{"compound": "aqueous conversion of [Zn(SO3)(H2O)5] (octahedral, singlet, ligand bound by 1 O) to [Zn(SO3)(H2O)4] (octahedral, singlet, ligand bound by 2 O)", "system": "balanced by liquid water; ligand, in any protonation state: sulfite", "method": "PBE0-D3(BJ)/SMD//B3LYP-D4 with no outer waters", "remark": "not checked against measurements", "standard ΔG at 25 °C [kJ mol⁻¹]": 2.6}